{"compound": "AlN", "space_group": "P6_3mc", "system": "ordered alloy with In substituting for 1 of 8 Al atoms, wurtzite phase, neutral Al7InN8 cell with P3m1 symmetry, sheared on the (10-10) plane in the [-12-10] direction, all other stresses relaxed to zero", "method": "r²SCAN", "change in volume when sheared to 21% strain [%]": -1.9, "change in volume when sheared to 22.3% strain [%]": -2.2, "change in volume when sheared to 24.5% strain [%]": -2.8, "change in volume when sheared to 28% strain [%]": -4.0}